crystal & symmetry & theory & remark & calculated band gap [eV] \\
\hline
rhombohedral Tl$_3$VF$_6$ & R-3m & HSE & - & 3.58 \\
Rb2Cu2PuS4 & C2/m & HSE & - & 0.99 \\
CoIrF6 & R-3, No. 148 & HSE & - & 1.92 \\
orthorhombic V$_6$Cr$_5$Ga & Immm & r²SCAN & - & 0.00 \\
NpPuO5 & C2/c & HSE & - & 2.35 \\
orthorhombic SrIn$_2$Se$_2$S$_2$ & Cccm & HSE & - & 2.92 \\
triclinic CsVPS$_5$ & P-1 & HSE & - & 1.49 \\
trigonal Ac$_2$AsH$_2$I & P-3m1 & HSE & - & 2.17 \\
cubic CaRhZn$_4$ & F-43m & r²SCAN & - & 0.00 \\
monoclinic HgNbI$_6$ & C2/m & HSE & - & 1.41 \\
Ba3CaMg4 & P4/mmm & r²SCAN & - & 0.00 \\
monoclinic BaMnNpO$_5$ & C2/c & HSE & - & 2.39 \\
tetragonal Nb$_2$WO$_6$ & P4$_2$/mnm & r2SCAN+U & - & 0.28 \\
trigonal Ba$_3$Lu$_2$IrO$_9$ & P-3m1 & HSE & - & 1.82 \\
orthorhombic Fe$_3$Te$_2$Se & Cmm2 & HSE & - & 1.09 \\
tetragonal HoAgSe$_2$ & I4$_1$md & r²SCAN & 4f levels left out & 0.98 \\